{"compound": "NiAs-type nickel bismuthide", "space_group": "#194", "method": "PBEsol", "remark": "not checked against measurements", "ρ₀λ product along a (constant mean free path approximation) [×10⁻¹⁶ Ω m²]": 7.96, "c-axis ρ₀λ figure of merit in the constant-mean-free-path approximation [×10⁻¹⁶ Ω m²]": 10.9, "orientation-averaged ρ₀λ figure of merit in the constant-mean-free-path approximation [×10⁻¹⁶ Ω m²]": 8.74}
{"compound": "the gas-phase dissociation YCl2(NEtMe)⁺ (rearranged) → YCl(NEtMe) + Cl⁺", "method": "ωB97M-V//ωB97X-D3(BJ)", "remark": "not checked against measurements", "D(0 K) [eV]": 10.71}
{"compound": "amorphous mixed oxide of indium, gallium and zinc in the atomic proportions 3:1:1", "system": "O atom (bonded to 1 In and 2 Ga at 1.83 to 2.16 Å), quenched structure 1, no defects", "method": "r²SCAN with semicore states", "remark": "such values missed their lab check; a learned potential made the glass", "NQCC C_Q for ¹⁷O [MHz]": 5.23}
{"compound": "H interstitial in amorphous In-Ga-Zn-O (In:Ga:Zn = 2:1:2)", "system": "number of atoms: 161, sample index: 2, Fermi level: CBM, reference: ½H2", "method": "DD-PBE0", "remark": "a learned potential made the glass; not checked against measurements", "formation energy at the most stable site in charge state +1 [eV]": -1.03, "most-stable-site formation energy (charge -1, only hydridic H counted at -1) [eV]": 0.33}
{"compound": "β-Si3N4(0001) with 6.0 NH2 and 6.0 NH per nm²", "system": "Hf atom (in C9H24HfN3; bonded to 3 N, and to 2 N of the surface) of the adsorbed product of the step N-H* + Hf(NEtMe)4 → N-Hf(NEtMe)3* + HNEtMe, coverage 0.67 per nm²", "method": "HSE06 ΔSCF on r²SCAN+rVV10 geometries", "remark": "not checked against measurements; the product may have lower forms; less sure for a transition metal in a compound", "ΔBE(Hf 4f7/2) vs. Hf bonded to 4 N in Hf(NEtMe)4(g) [eV]": -0.88}
{"compound": "α-cristobalite SiO2(101) with 4.9 NH2 per nm²", "system": "band of the rock of CH3 bonded to Si (the 2nd highest in wavenumber of 3 such; 2 modes per cell) at the reacting site after the step N-H* + SiMe3(NMe2) → N-SiMe3* + HNMe2, 1.6 nm² cell", "method": "r²SCAN+rVV10", "remark": "such values missed their lab check in r2SCAN+rVV10; one of several forms of this termination; the product may have lower forms", "position of the band's lowest-lying mode in the harmonic approximation [cm^-1]": 759, "highest harmonic frequency in the band [cm^-1]": 785}
{"compound": "the reaction Ta((CH3)3CN)(NH3)* → Ta((CH3)3CN)* + NH3* on N-terminated ε-TaN(10-11)", "method": "RPBE//rev-vdW-DF2", "remark": "this method puts whole depositions too far uphill", "ΔE_rxn (species adsorbed separately) [eV]": -0.24}
{"compound": "thermal ALD of Al3Ti on Al-terminated Al3Ti(110) from Ti(N(CH3)2)2Cl2, then AlH(CH3)2", "system": "doses: 10 Pa for 2 s then 100 Pa for 10 s, with 5 s purges", "method": "a mean-field microkinetic model on RPBE//rev-vdW-DF2 (worse than guessing on published processes)", "remark": "this model missed its lab check; growth from the precursor alone may be false; the model has no sink for the precursor's carbon, so any that stays limits growth; saturation is unsure, as dense layers rebuild the surface; the cycles deposit an excess of the co-reactant's metal, with solid Al4C3 favoured; the co-reactant alone keeps depositing its own metal", "net GPC (Al, 200 °C) [atoms/nm²]": 11000, "net GPC (Ti, 200 °C) [atoms/nm²]": 0.00}
{"compound": "As(OEt)3 adsorbed on bare Cu(111)", "system": "0.67 intact molecules per nm²", "method": "r²SCAN+rVV10", "remark": "at best metastable, as a reacted form is lower in r2SCAN+rVV10", "Q_Bader(adsorbate), net [e]": 0.01, "work function change upon adsorption [eV]": -0.84}
{"compound": "free pair of neutral nickel and lanthanum atoms", "system": "b = 0 trajectory on the lowest electronic state found, as a function of relative translational energy", "method": "scalar-relativistic ωB97M-V", "remark": "not checked against measurements", "internuclear separation at closest approach for E = 1000 eV [Å]": 0.635, "internuclear separation at closest approach for E = 3000 eV [Å]": 0.4554}
{"compound": "alpha-alumina", "space_group": "#167", "system": "substitutional phosphorus on the aluminum site, lowest-energy configuration for each charge state", "method": "r2SCAN", "remark": "not checked against measurements", "transition level (0/2+) above E_v [eV]": 3.91, "pressure coefficient of ε(+2/0) − E_V [meV/GPa]": 28, "pressure coefficient of the energy separation from the (+2/0) level up to the CBM [meV/GPa]": 21}
{"compound": "Ti-doped monoclinic Hf0.5Zr0.5O2 (P21/c) with 6.25% of cation sites substituted", "system": "cell and ions relaxed to zero stress, single Hf15Zr15Ti2O64 SQS cell", "method": "r²SCAN+rVV10", "crystal density [g/cc]": 7.810, "effective IR-active phonon frequency [cm^-1]": 341}
{"compound": "decomposition of adsorbed SiCl2N(C(CH3)(NCH(CH3)2))(CH(CH3)2) to adsorbed N,N'-diisopropylacetamidinate and adsorbed SiCl2 on the Ni termination of δ-Ni2Si(100) (indexed with b < a < c)", "system": "iPr-amd: N,N'-diisopropylacetamidinate", "method": "harmonic transition-state theory on rev-vdW-DF2", "remark": "this method missed its lab check on barriers", "log10 of the rate constant of the forward reaction in s⁻¹ at 200 °C": 7.4, "log10 of the rate constant of the forward reaction in s⁻¹ at 300 °C": 8.3, "log10 of the rate constant of the forward reaction in s⁻¹ at 400 °C": 8.9, "log10 of the site-normalized backward rate constant in s⁻¹ at unit coverages, 300 °C": 6.3}
{"compound": "Ru(0001) (clean surface)", "system": "reaction Ti(NMe2)4 → C8H23N4Ti* + H* (by C-H scission; Ti(NMe2)4 = tetrakis(dimethylamido)titanium) at a full inhibitor layer of acetylacetone (enol) (bound by Hacac → C5H7O2* + ½ H2; 2.5 per nm²), 1.57 nm² supercell, gas pressure 10 Pa", "method": "transition-state theory on rev-vdW-DF2//r²SCAN+rVV10", "remark": "not checked against measurements; the inhibitors move aside, over an unknown barrier; with estimated vibrations", "log10 of the forward rate constant from the adsorbed state (s⁻¹) at 250 °C": -5.7}
{"compound": "CH3CH(CH3)OH* dissociation into CH3CH(CH3)O* and H* on the Si-terminated C49-TiSi2(021) surface (a < c < b)", "method": "harmonic transition-state theory on rev-vdW-DF2", "remark": "this method missed its lab check on barriers", "log10 of the rate constant of the forward reaction in s⁻¹ at 200 °C": 10.0, "log10 of the rate constant of the forward reaction in s⁻¹ at 300 °C": 10.4, "log10 of the rate constant of the forward reaction in s⁻¹ at 400 °C": 10.7, "log10 of the site-normalized backward rate constant in s⁻¹ at unit coverages, 300 °C": -2.4, "log10 of the reactive sticking coefficient at 300 °C": -0.9}
{"compound": "tungsten carbide", "space_group": "#187", "system": "vacancy-mediated silicon diffusion, C-site substitutional–vacancy pair, vacancy also on the C site", "method": "RPBE on r²SCAN geometries", "remark": "not checked against measurements", "vacancy–solute binding energy, positive for attraction [eV]": 0.20}
{"compound": "C6H6 adsorbed on the Mo/N-terminated (001) surface of β-Mo2N", "method": "RPBE//rev-vdW-DF2", "remark": "the same calculation in rev-vdW-DF2 missed its lab check on binding energies", "Gibbs adsorption energy within the harmonic approximation at 200 °C and 10 Pa [eV]": 0.33, "Gibbs adsorption energy within the harmonic approximation at 300 °C and 10 Pa [eV]": 0.60, "Gibbs adsorption energy within the harmonic approximation at 400 °C and 10 Pa [eV]": 0.85}
{"compound": "InGaZnO4 (R3m) with Ti on 25% of the Ga sites (3.1×10²¹ cm⁻³)", "system": "crystal with Ga and Zn in separate layers, periodic array of neutral dopants, at the undoped r2SCAN lattice, no spin-orbit coupling", "method": "r2SCAN", "remark": "not checked against measurements", "calculated E_g (undoped host) [eV]": 1.748}
{"compound": "hydrogenated amorphous silicon-carbon alloy (a-SiC:H) with 42 at.% H (model composition Si40C44H60)", "system": "one Ne atom, at one supercell's bottleneck, with a closest Ne–H contact of 1.93 Å and its centre 1.71 Å from the nearest atom of the empty host", "method": "transition-state theory on r²SCAN+rVV10", "remark": "not checked against measurements; the glass is a bond-switching model; uncertain by an order of magnitude or more; a real film may be far more permeable", "log₁₀[P/(mol m⁻¹ s⁻¹ Pa⁻¹)] (that cell, dilute gas, 25 °C)": -22.0, "log₁₀[P/(mol m⁻¹ s⁻¹ Pa⁻¹)] (that cell, dilute gas, 200 °C)": -19.0, "log₁₀[P/(mol m⁻¹ s⁻¹ Pa⁻¹)] (that cell, dilute gas, 400 °C)": -17.5}
{"compound": "complex of In(CH3)F2 with Al(CH3)2F formed when InF3 and Al(CH3)3 exchange ligands in the gas phase", "system": "spin-zero state", "method": "ωB97M-V//ωB97X-D3(BJ)", "remark": "not checked against measurements", "H(298 K) − ΣH(free reactants, 298 K) [kJ/mol]": -362.5}
{"compound": "C", "space_group": "Fd-3m", "system": "recoiling C atom, bonded to 4 C, 184-atom cell at 0 K, kicked about 3° off [-1-1-1], 69° from pointing at a bonded neighbour, on a line that passes 0.2 Å from the C atom 4.6 Å ahead", "method": "r²SCAN molecular dynamics", "highest kinetic energy reached by any atom except the primary knock-on atom after a recoil of 32.6 eV [eV]": 1.0, "highest kinetic energy reached by any atom except the primary knock-on atom after a recoil of 35.7 eV [eV]": 3.0}
{"compound": "tantalum arsenide", "space_group": "#109", "system": "isolated [100] wire in vacuum, 1.01 nm in diameter,, 16 atoms per unit cell, composition Ta8As8, T = 300 K, transport along the wire axis", "method": "RPBE on rescaled r²SCAN geometries", "remark": "not checked against measurements; partly reconstructed from the ideal cut", "ballistic Landauer conductance [G₀]": 2.81, "ballistic conductance per unit area [×10¹⁵ S/m²]": 0.264, "ballistic conductance per unit area relative to bulk": 6.53, "relative conductivity σ/σ_bulk (constant-τ approximation, same τ for both)": 2.80}
{"compound": "CuAu-I Ga0.5Al0.5As", "system": "substitutional molybdenum on the aluminum site, ordered alloy, chemical potentials referenced to the elemental phases", "method": "HSE06", "remark": "a hybrid suits this metal reservoir poorly; not checked against measurements", "formation energy (E_F = E_g/2) [eV]": 3.11, "equilibrium charge state for a mid-gap Fermi level [e]": 1, "charge-state +1 formation energy (E_F at the VB maximum) [eV]": 2.19, "charge-state 0 formation energy (E_F at the VB maximum) [eV]": 3.15, "charge-state -1 formation energy (E_F at the VB maximum) [eV]": 4.73}
{"compound": "wz-Al0.75Sc0.25N with a cation-site Ga concentration of 16.7%", "system": "cell and ions relaxed to zero stress, single Al28Sc12Ga8N48 SQS cell", "method": "r²SCAN+rVV10", "mean q_B(Al) [e]": 2.49, "mean q_B(Ga) [e]": 1.65, "mean q_B(Sc) [e]": 1.89, "mean q_B(N) [e]": -2.20}
{"compound": "a free-standing (101) film of 8 cation layers cut from polar orthorhombic (Pca21) ZrO2", "system": "polar axis c, at -1.5% biaxial strain, with 1 × (OH⁻ added on the positive face and H⁺ added on the negative face) per 36 Å² cell", "method": "r²SCAN+rVV10", "remark": "not checked against measurements; sensitive to the arrangement of H; the k-mesh can miss a band edge", "ionization energy at the positive polar face [eV]": 6.09, "E_vac − E_VBM at the negative polar surface [eV]": 6.12, "EA of the positively polarized surface [eV]": 2.09, "electron affinity (negative polarization face) [eV]": 2.13, "calculated bandgap (counting any surface states) [eV]": 4.00}
{"compound": "Si–Ge bond cleavage in SiHF2-GeH3 (a cluster model of SiGe) by HF2⁻ in aqueous solution", "system": "3 additional explicit H₂O, etchant at 1 mol L⁻¹, associative reaction path", "method": "ωB97M-V/C-PCM//B3LYP-D4", "remark": "this method missed its lab check; ωB97M-V's barriers for Ge and SiGe are far above those from measured etch rates", "activation free energy at 25 °C (largest rise from the reactants or any earlier minimum) [kJ/mol]": 42.5, "log10(k_Eyring/s⁻¹) per bond at 25 °C with 1 mol/L etchant": 5.3}
{"compound": "reaction iPr-dad* → 2 CH3CH(CH3)NCH* on Ni(111)", "system": "iPr-dad: 1,4-diisopropyl-1,4-diazabutadiene", "method": "rev-vdW-DF2", "breaking C–C bond length in the transition state [Å]": 1.88, "absolute value of the transition-state imaginary frequency, frozen slab [cm^-1]": 410, "net adsorbate charge at the transition state from Bader analysis [e]": -0.70, "ZPE(TS) − ZPE(reactant state) [eV]": -0.05}
{"compound": "reaction cyclo[CH(Si)CHCHCHCH]* → (Cp)* + Si* on Si-terminated TaSi2(10-12)", "method": "rev-vdW-DF2", "stretched Si-C bond length in the TS geometry (bond breaking) [Å]": 2.47, "absolute value of the transition-state imaginary frequency, frozen slab [cm^-1]": 78, "net adsorbate charge at the transition state from Bader analysis [e]": -0.53, "ZPE(TS) − ZPE(reactant state) [eV]": -0.03}
{"compound": "NF3 on 4H-polytype SiC(0001) whose top Si atoms each carry one OH", "system": "1.02 intact molecules per nm²", "method": "HSE06-D3//r²SCAN+rVV10", "remark": "not checked against measurements; an idealized termination", "binding energy to the surface (negative if bound) [eV]": -0.14}
{"compound": "Si_ad on Si-terminated LaSi2(112) (ThSi2 type)", "system": "bulk-truncated surface, most stable termination", "method": "PBEsol", "remark": "not checked against measurements; this ideal face wouldn't be stable in equilibrium", "E_f^eff at 300 °C (relative to stoichiometric bulk) [eV]": -0.05}
{"compound": "the hcp Ru(0001) / 7.2 F atoms per nm² / CsCl-type RuAl(110) junction", "system": "listed from the bottom up, matched at 15:8 surface cells, strained by up to 2%, close-packed rows parallel", "method": "r2SCAN", "remark": "this method missed its lab check; an idealized interface; the parted faces rebuild; a lower structure may exist", "W_sep,min [J/m2]": 2.65}
{"compound": "gas-phase dissociative electron attachment e⁻ + SiH3(CH2SiMe3) → SiH3⁻ + CH2SiMe3", "method": "ωB97M-V//ωB97X-D3(BJ)", "remark": "not checked against measurements", "thermochemical onset at 0 K [eV]": 2.36}